Computed values

[optB86b-vdW] Cs₂Rb₂AuBr₃ (Cmmm) (remark: doubtful: it includes the strain energy of another functional's geometry): Cs₄AuBr₃–Rb₄AuBr₃ mixing energy (Cmmm endmembers as reference) = 8.917 meV atom⁻¹